| Compound | Space group | Method | Formation energy [eV per atom] |
|---|---|---|---|
| GaSc₂N₃ | P2₁/m | DFT (PBEsol) | -1.41 |